BEEF-vdW run on Pd3Au2Ga2 (C2/m, monoclinic) finished: calculated band gap Eg = 0.00 eV
HSE06@PBE run on Pb4Bi4Se5Te5 (Pm, monoclinic) finished: calculated band gap Eg = 1.03 eV
HSE06+D3 run on CS2 (Pnma), at 1 GPa finished: calculated band gap Eg = 3.77 eV
DFT (LDA) run on SrAuIn3 (I4mm, tetragonal) finished: calculated band gap Eg = 0.00 eV
rVV10 run on PaRu2In (Fm-3m, cubic), +1.6% (001) biaxial strain finished: calculated band gap Eg = 0.00 eV
HISS run on NbCr3Al2C2 (P3m1, trigonal), -3% (0001) biaxial strain finished: calculated band gap Eg = 0.00 eV
HSE06+D3(BJ) run on Hf5Se9Te (P3m1), +2% biaxial strain in the (0001) plane finished: calculated band gap Eg = 0.31 eV
DFT (r2SCAN) run on V2GaB (P6_3/mmc, hexagonal) finished: calculated band gap Eg = 0.00 eV
DFT (LDA) run on CsCl-type PbTe finished: calculated band gap Eg = 0.00 eV; vs experiment: PbTe (Fm-3m): band gap 0.32 eV (298 K)
hybrid DFT (HSE06) run on Nb2BiS6 (C2/m), -1.5% biaxial strain in the (001) plane, other dimensions held finished: calculated band gap Eg = 0.00 eV
SG4 run on ordered Ta0.5Nb0.5W (Pmmm, orthorhombic), -1.5% (001) biaxial strain finished: calculated band gap Eg = 0.00 eV
DFT-PBEsol run on LaMnGe (Pmmn, orthorhombic), udud magnetic order finished: calculated band gap Eg = 0.00 eV
DFT-PBEsol run on Ba2LaNbO6 (C2/m), +1.5% uniaxial strain along [010] finished: calculated band gap Eg = 3.09 eV
PBEsol+D3(BJ) run on C2H6N4O2 (P2_1/c, monoclinic) finished: calculated band gap Eg = 2.81 eV
DFT (LDA) run on CuSnAgIn (Pmm2) finished: calculated band gap Eg = 0.00 eV
sX-LDA run on SrCaAg2O4 (C2/c, monoclinic) finished: calculated band gap Eg = 1.51 eV
hybrid DFT (HSE06) run on BeCdGe2As4 (I-42m) finished: calculated band gap Eg = 0.22 eV
hybrid DFT (HSE06) run on In6N2P3Sb (Pm, monoclinic), +1% (010) biaxial strain finished: calculated band gap Eg = 0.00 eV
r2SCAN+SOC run on Ni2PtAl3 (P3m1), +1% biaxial strain in the (10-10) plane, other dimensions held finished: calculated band gap Eg = 0.00 eV
optB88-vdW run on TaRhNi4 (F-43m), +2% biaxial strain in the (111) plane, other dimensions held finished: calculated band gap Eg = 0.00 eV
M06-SX run on ZnTaVO6 (Cm, monoclinic) finished: calculated band gap Eg = 4.53 eV
HSEsol run on Rb2PbBr2I2 (I4/mmm, tetragonal) finished: calculated band gap Eg = 2.60 eV
HSEsol run on TiW3S6Se2 (R-3m, rhombohedral) finished: calculated band gap Eg = 0.00 eV
hybrid DFT (HSE06) run on W2Ir4CuNi (P4/nmm, tetragonal) finished: calculated band gap Eg = 0.00 eV